double-layer InSe with no interlayer rotation at the halfway point of the slip between AbbA BccB and AbbA CaaC stacking orders, -2% equibiaxial strain, bottom-up stacking notation, uppercase anions
functional: optB86b-vdW
remark: not checked against measurements; sensitive to the choice of valence shells
energy relative to AbbA BccB stacking: 17.49 meV per unit cell
interlayer spacing between the facing atomic planes: 3.179 Å

wurtzite ZnO with Cd on 16.7% of the cation sites, stress-free, one quasi-random Zn40Cd8O48 cell, lowest unconstrained path found for polarization reversal in 48 formula units
functional: r²SCAN+rVV10
volume per cation site (at the transition state): 25.08 Å³
c/a ratio (at the transition state): 1.579
calculated band gap (at the transition state): 0.92 eV